First-principles data

When Co substituting for Si in Mg2SiO4 in P-3m1 (1 in 6) is calculated with r²SCAN, the unit cell dimension a is 5.947 angstrom, the c is 4.806 angstrom, the average bond length at the dopant site (4 nearest neighbors) is 1.798 angstrom and the volumetric strain based on volume per atom is 0.858 %. When Cl substituting for Se in CsGaSe2 in C2/c (1 in 16) is calculated with HSE06, the unit cell dimension a is 7.859 angstrom, the lattice parameter b is 12.67 angstrom, the c is 6.330 angstrom, the average bond length at the dopant site (2 nearest neighbors) is 2.813 angstrom and the volumetric strain based on volume per atom is 1.421 %. We ran PBEsol on P substituting for Pt in PtTe2 in P-3m1 (1 in 9) and found that its unit cell dimension a is 4.021 angstrom, its c is 5.218 angstrom, its average bond length at the dopant site (6 nearest neighbors) is 2.762 angstrom and its volumetric strain based on volume per atom is 0.135 %. When KHClI in Pm, #6 is calculated with r²SCAN, the unit cell dimension a is 4.876 angstrom, the lattice parameter b is 4.657 angstrom and the c is 6.657 angstrom. When Cu3PSSe3 in Cm is calculated with r²SCAN, the unit cell dimension a is 7.631 angstrom, the lattice parameter b is 7.700 angstrom and the c is 6.523 angstrom. We ran HSE06 on Zr-site Mn in monoclinic ZrO2 (1 out of 8) and found that its unit cell dimension a is 5.118 angstrom, its lattice parameter b is 5.100 angstrom, its c is 5.319 angstrom, its average bond length at the dopant site (7 nearest neighbors) is 2.092 angstrom and its volumetric strain based on volume per atom is -2.288 %. When Br substituting for Te in Pt2Se3Te in Pm (1 in 4) is calculated with r²SCAN+D3(BJ), the unit cell dimension a is 5.253 angstrom, the lattice parameter b is 3.793 angstrom, the c is 6.584 angstrom, the average bond length at the dopant site (3 nearest neighbors) is 2.671 angstrom and the volumetric strain based on volume per atom is 0.323 %. We ran r²SCAN on Zr substituting for Nb (14-fold site) in Nb3N in Pnma (1 in 24) and found that its unit cell dimension a is 5.530 angstrom, its lattice parameter b is 8.047 angstrom, its c is 5.474 angstrom, its average bond length at the dopant site (2 nearest neighbors) is 2.231 angstrom and its volumetric strain based on volume per atom is 0.674 %.